Formula; Space group; Method; Result
CuC₄N₁₀H₁₀Br₂; P1̄; r²SCAN+rVV10; "Cu local moment 0.58 μB; Br local moment 0.10 μB"
La2Pt3ZnAl4; P-4m2; r2SCAN; volume per atom 19.6 Å^3/atom
K₃Cu₃As₂ (potassium copper arsenide); R3̄m; r²SCAN shifted to the HSE06 gap; "index of refraction at 589 nm for light polarized perpendicular to the c-axis 3.58; n_c(589 nm) 2.81"
intermetallic SrAgAu₄; F4̄3m; r2SCAN; "average Bader volume of Sr 17.1 Å3; average Bader volume of Ag 21.5 Å3; average Bader volume of Au 21.2 Å3"
Tl₃Ce₂NdS₆ (thallium cerium neodymium sulfide); C2/m; r²SCAN+rVV10; "net magnetic moment excluding Nd 4f moments 2 μB per formula unit; magnetization excluding the Nd 4f moments 0.069 T"
Ag5PSe4Cl2; Amm2; r2SCAN; "density of states effective mass for electrons 0.21 m_0; effective DOS N_c (T = 300 K) 2.5e+18 cm⁻³; energy of the next conduction band above the lowest one 1.27 eV; effective mass (holes) 1.1 m_0; hole density-of-states effective mass 2.6 m_0; effective valence band density of states (300 K) 1.1e+20 cm⁻³"
La2Pt3AuGa4; P-4m2; r2SCAN; B_0 121 GPa
C₆H₁₈Cl₂N₁₈NiO₄; P3; r²SCAN+rVV10; "separation of the two highest valence bands in the VBM spin channel 0.00 eV; splitting between the highest spin-up and highest spin-down valence states 0.10 eV"